First-principles data

Compound; Case; Method; Remark; Thermochemical reaction threshold ΔE(0 K) [eV]
gas-phase EI fragmentation of Ir(allyl) giving Ir⁺ + allyl• + 2e⁻; -; ωB97M-V//ωB97X-D3(BJ); "not checked against measurements; includes a large, rough spin-orbit shift; a ground state's spin is unsure"; 11.77
gas-phase reaction e + SnH₂(PH₃) → SnH₂⁺ + PH₃ + 2e (dissociative ionization, cation as a weakly bound fragment complex); -; B2GP-PLYP-D3(BJ)//ωB97X-D3(BJ); not checked against measurements; 8.30
gas-phase dissociative ionization e⁻ + WEtF5 → WEtF4 + F⁺ + 2 e⁻; -; ωB97M-V//ωB97X-D3(BJ); not checked against measurements; 21.59
gas-phase dissociative ionization e⁻ + ZnEt2(py) → ZnEt(py) + C2H5⁺ + 2 e⁻; py: pyridine; PBE0-D3(BJ)//ωB97X-D3(BJ); not checked against measurements; 10.69
dissociative attachment process e + IrH(PF₃)₄ → H + Ir(PF₃)₄⁻ in the gas phase; -; PBE0-D3(BJ)//ωB97X-D3(BJ); not checked against measurements; -0.43
gas-phase DEA channel SiF₂(NH₂)₂ + e⁻ → SiF₂(NH₂) + NH₂⁻; -; ωB97M-V//ωB97X-D3(BJ); not checked against measurements; 4.43
gas-phase dissociative electron attachment e⁻ + LiMe → Li⁻ + CH3; -; CCSD(T)//ωB97X-D3(BJ); not checked against measurements; 1.41
gas-phase dissociative ionization e⁻ + SnCl2(OEt) → SnCl(OEt)⁺ + Cl + 2 e⁻; -; ωB97M-V//ωB97X-D3(BJ); not checked against measurements; 10.98
gas-phase dissociative electron attachment e⁻ + Mo(MeCp)(CO)(NO) → Mo(CO)(NO)⁻ + MeCp; -; PBE0-D3(BJ)//ωB97X-D3(BJ); not checked against measurements; 3.18
the gas-phase dissociative electron attachment e⁻ + Mo(CO)3(PF3) → Mo(CO)2(PF3)⁻ + CO; -; B2GP-PLYP-D3(BJ)//ωB97X-D3(BJ); not checked against measurements; 0.15
gas-phase dissociative ionization e⁻ + SnCl2(OMe) → SnCl2 + OCH3⁺ (rearranged) + 2 e⁻; -; r2SCAN-D4//ωB97X-D3(BJ); not checked against measurements; 8.76
the gas-phase dissociative electron attachment e⁻ + C2F5COF → CF2CF2CFO + F⁻; parent molecule: pentafluoropropionyl fluoride; PBE0-D3(BJ)//ωB97X-D3(BJ); not checked against measurements; 1.90